Computed values

Formula	Space group	System	Theory	Surface energy [J/m2]
Ir6Tb2Ba(0001) surface	P-3m1, trigonal	-	r²SCAN	0.7
ReW3Zr2(11-20) surface	R-3m, rhombohedral	-	r²SCAN	3.2
GeSi5C6	P31m	(10-10) surface	r2SCAN+rVV10	3.0
Al5Ru8Ta3(100) surface	P4/mmm, tetragonal	-	r²SCAN	2.8